zincblende SiGe (F$\bar{4}$3m), substitutional arsenic impurity at the silicon site next to fluorine at an interstitial site, ordered alloy structure
functional: r2SCAN
remark: As_Si–F_i(+2) can rearrange into a lower defect
metastable (+/2+) defect level above the top of the valence band: 0.14 eV

α-tungsten monoboride (I4$_1$/amd), (103) surface plane, W-terminated, with W and B beneath
functional: r2SCAN
direction-averaged surface stress (tensile positive): 4.1 N/m